DFT results

| formula | system | functional | remark | log10 of the equilibrium fractional coverage of the molecular (non-dissociated) precursor state at 250 °C, ignoring its reactions |
|---|---|---|---|---|
| amorphous SiO2 with 4.1 OH per nm², carrying the product of O-H* + MoCp2H2 → O-MoH(C5H5)2* + H2 | H2 adsorbed, in-plane cell area 1.45 nm², pressure of the gas 10 Pa | transition-state theory on r2SCAN+rVV10 | not checked against measurements; one patch of a glass that a learned potential made; the precursor's own reaction is doubtful; the slab has a lower form | -7.5 |